Computed values

1. GeSiO4 in P2_1/c, (010) slab, 8.7 Å film: revPBE+D3(BJ) (remark: doubtful: it includes the strain energy of another functional's geometry) surface energy per unit area 1.4 J/m^2
2. Al4AgCo in R-3m, (11-20) slab, 8.3 Å film: PBE surface energy per unit area 1.2 J/m^2
3. beta-Sn in I41/amd, (100) surface, 14.8 Å film: r2SCAN (remark: doubtful: it includes the strain energy of another functional's geometry) surface energy per unit area 0.5 J/m^2; vs experimental value: Sn (I41/amd): mean surface energy = 0.685 J/m² (in Sn vapour, wire stretching)
4. α-tungsten diphosphide, (100) slab, 14.8 Å film: MACE-MPA-0 (machine-learned potential) surface energy per unit area 1.6 J/m^2
5. NbScC2 in R-3m, (11-20) slab, 8.0 Å film: PET-OMat-S (machine-learned potential) surface energy per unit area 2.8 J/m^2
6. chalcopyrite silver gallium selenide in I-42d, (110) slab, 8.6 Å film: PBEsol surface energy per unit area 0.4 J/m^2
7. Mg2PCl in P-6m2, (11-20) slab, 11.2 Å film: r2SCAN+rVV10 (remark: doubtful: it includes the strain energy of another functional's geometry) surface energy per unit area 0.4 J/m^2
8. Sn8AuNi in C222, (010) slab, 5.8 Å film: SevenNet-0 (machine-learned potential) surface energy per unit area 0.1 J/m^2
9. SnHf in P2_13, (001) slab, 11.2 Å film: PBE (remark: doubtful: it includes the strain energy of another functional's geometry) surface energy per unit area 1.2 J/m^2
10. NiCoB2 in Amm2, (010) slab, 8.8 Å film: PBE surface energy per unit area 2.7 J/m^2
11. MoCrCN in P3m1, (11-20) slab, 8.4 Å film: r2SCAN (remark: doubtful: it includes the strain energy of another functional's geometry) surface energy per unit area 2.5 J/m^2
12. hcp palladium, (10-10) slab, 18.8 Å film: revPBE (remark: doubtful: it includes the strain energy of another functional's geometry) surface energy per unit area 1.2 J/m^2; vs experimental value: Pd (fcc, Fm-3m): mean surface energy = 2.1 J/m²
13. WC-type tungsten mononitride, (11-20) slab, 10.0 Å film: PET-OMAD-S (machine-learned potential) surface energy per unit area 1.9 J/m^2
14. niobium in Im-3m, (001) slab, 13.2 Å film: PBEsol (remark: doubtful: it includes the strain energy of another functional's geometry) surface energy per unit area 2.5 J/m^2; vs experimental value: Nb (Im-3m): mean surface energy = 2.1 J/m² (high temperature, printed temperature unit doubtful)
15. Sn2W in P6_222, (0001) slab, 10.0 Å film: PBEsol+SOC (remark: doubtful: it includes the strain energy of another functional's geometry) surface energy per unit area 1.0 J/m^2
16. NbIrGe in Pnma, (001) surface, 11.2 Å film: PBE surface energy per unit area 2.3 J/m^2
17. ZrTiO4 in I41/a, (001) surface, 7.8 Å film: PBEsol surface energy per unit area 1.1 J/m^2
18. SnGeTe2 in Cm, (010) slab, 12.9 Å film: PBEsol surface energy per unit area 0.3 J/m^2
19. AgYMg in P-62m, (10-10) slab, 19.6 Å film: r2SCAN surface energy per unit area 1.2 J/m^2
20. Ru3Cu in Pm-3m, (111) slab, 8.6 Å film: PET-OMat-S (machine-learned potential) surface energy per unit area 1.9 J/m^2
21. WAlCN in P3m1, (11-20) slab, 7.8 Å film: PBE surface energy per unit area 1.7 J/m^2
22. CoScSi in Pnma, (010) slab, 7.9 Å film: PBE (remark: doubtful: it includes the strain energy of another functional's geometry) surface energy per unit area 2.2 J/m^2
23. CdPbTe2 in R-3m, (11-20) slab, 6.7 Å film: RPBE (remark: doubtful: it includes the strain energy of another functional's geometry) surface energy per unit area 0.3 J/m^2
24. In3AsP2 in P4mm, (110) surface, 11.3 Å film: PBEsol (remark: doubtful: it includes the strain energy of another functional's geometry) surface energy per unit area 0.5 J/m^2
25. MgTa2O6 in P42/mnm, (100) surface, 7.1 Å film: PBEsol surface energy per unit area 1.2 J/m^2
26. AuNi in C2/m, (001) slab, 4.3 Å film: PBEsol surface energy per unit area 1.6 J/m^2
27. NaYF4 in R-3m, (11-20) surface, 5.7 Å film: PET-MAD-S 1.6+D3(BJ) (machine-learned potential) surface energy per unit area 0.8 J/m^2
28. Pb3Y in Pm-3m, (111) slab, 14.1 Å film: PBE surface energy per unit area 0.4 J/m^2
29. Al2YN3 in Cmc2_1, (110) slab, 5.0 Å film: LDA (remark: doubtful: it includes the strain energy of another functional's geometry) surface energy per unit area 1.9 J/m^2
30. InTaS2 in P-6m2, (11-20) slab, 5.0 Å film: PET-MAD-S 1.6 (machine-learned potential) surface energy per unit area 1.1 J/m^2
31. rhombohedral Sb in R-3m, (0001) surface, 3.7 Å film: PBEsol surface energy per unit area 0.3 J/m^2
32. wurtzite silver bromide, (11-20) slab, 8.7 Å film: PBEsol surface energy per unit area 0.1 J/m^2